amorphous 61.5Al2O3-22La2O3-16.5TiO2 (mol%)
functional: r²SCAN with HSE06's shift
remark: a learned potential made the glass
calculated E_Tauc: 4.59 eV
refractive index at a wavelength of 633 nm: 1.838

amorphous Ga8Ge7Se85
functional: r²SCAN+rVV10
remark: a learned potential made the glass
mass density: 4.285 g/cm3
Young's modulus: 14.9 GPa
average atomic coordination: 2.35
average distance between bonded atoms: 2.381 Å
ΔE_form: -0.0954 eV atom⁻¹

amorphous 47.1Al2O3-27.9ZrO2-25HfO2 (mol%)
functional: r²SCAN+rVV10
remark: a learned potential made the glass
mass density: 5.067 g/cm3
Young's modulus: 163 GPa
average cation coordination: 5.35
average distance between bonded atoms: 1.948 Å
ΔE_form: -3.41 eV atom⁻¹

amorphous Si39C61 (ρ = 2.719 g/cm³)
functional: r²SCAN+rVV10
remark: a learned potential made the glass
Young's modulus: 273 GPa
average distance between bonded atoms: 1.848 Å
ΔE_form: 0.372 eV atom⁻¹
hydrostatic pressure P: -6.4 GPa

amorphous In17Te75Se8
functional: r²SCAN with HSE06's shift
remark: a learned potential made the glass
refractive index at a wavelength of 1550 nm: 4.294

amorphous Hf63Zr30Ti7 oxide
functional: r²SCAN+rVV10
remark: a learned potential made the glass
mass density: 7.815 g/cm3
Young's modulus: 145 GPa
average cation coordination: 6.36
average distance between bonded atoms: 2.102 Å
ΔE_form: -3.67 eV atom⁻¹

amorphous Ge38In5Se57
functional: r²SCAN+rVV10
remark: a learned potential made the glass
mass density: 4.761 g/cm3
Young's modulus: 24.7 GPa
average atomic coordination: 2.96
average distance between bonded atoms: 2.491 Å
ΔE_form: -0.213 eV atom⁻¹

amorphous 64.4HfO2-13La2O3-12.4SrO-10.2SiO2 (mol%)
functional: r²SCAN+rVV10
remark: a learned potential made the glass
mass density: 7.467 g/cm3
Young's modulus: 102 GPa
average cation coordination: 6.31
average distance between bonded atoms: 2.242 Å
ΔE_form: -3.65 eV atom⁻¹